Computed values

face-centered cubic aluminum, diffusion of aluminum-site platinum via aluminum vacancies, path: the lowest for long-range travel by GGA-PBEsol (remark: it may have changed its form; this method missed its lab check) => migration energy at -2% biaxial strain in the (111) plane for the most favorable orientation 1.077 eV